Calculated properties

Sr3Cu2Si3 in Amm2 | r²SCAN | volume: 25.9 Å³ per atom
YIn2Sn in #123 | r²SCAN | shear modulus: 22 GPa | Young's modulus: 59 GPa